DFT results

## MoNi4 (space group I4/m), (101) surface, 8.9 Å film
BEEF-vdW results
DOS near EF (about ±0.2 eV): 1.055 states/eV per atom

## Mg8Ag6Sn (11-20) surface (space group R-3, rhombohedral), 8.0 Å film
PBEsol results
remark: doubtful
DOS near EF (about ±0.2 eV): 0.356 states/eV per atom

## W4Mo3 (space group C2/m)
HSE06 results
DOS near EF (about ±0.2 eV): 0.361 states/eV per atom

## LaTaSi3, thin film exposing the (11-20) face, about 9 Å thick (on the ordered crystal's own axes)
rev-vdW-DF2 results
DOS near EF (about ±0.2 eV): 0.686 states/eV per atom

## Cu3Au-type TiPt3
r2SCAN results
DOS near EF (about ±0.2 eV): 0.353 states/eV per atom
average Fermi velocity: 2.838 10⁵ m/s

## SrCuBi (space group P-6m2), (11-20) surface, 13.6 Å film
PBEsol results
DOS near EF (about ±0.2 eV): 0.253 states/eV per atom

## MgSc2Br6 (space group C2/m, monoclinic), 2D sheet, 1 layer
optB88-vdW results
DOS near EF (about ±0.2 eV): 0.660 states/eV per atom

## rock-salt GdP (110) surface, 10.0 Å film
r2SCAN results
DOS near EF (about ±0.2 eV): 0.192 states/eV per atom
maximum local spin moment: 6.815 μ_B

## MgNb2Ir3 (110) surface (space group P4/mmm, tetragonal), 8.3 Å film
r2SCAN results
remark: doubtful
DOS near EF (about ±0.2 eV): 0.606 states/eV per atom

## Sc2Sb, thin film exposing the (101) face, about 7 Å thick
PBEsol results
DOS near EF (about ±0.2 eV): 1.308 states/eV per atom

## MnSn (space group P6/mmm), (10-11) surface, 10.6 Å film
r2SCAN results
DOS near EF (about ±0.2 eV): 0.560 states/eV per atom
spin polarization around the Fermi energy: -17.82 %
maximum local spin moment: 4.085 μ_B

## LaCuAlSi2 (space group I-4m2, tetragonal)
PBEsol results
DOS near EF (about ±0.2 eV): 0.422 states/eV per atom
isotropic shear modulus μ (Hill approximation): 47.24 GPa
polycrystalline Young's modulus (Hill): 122.7 GPa
C11: 179.1 GPa
C12: 54.64 GPa
C13: 75.78 GPa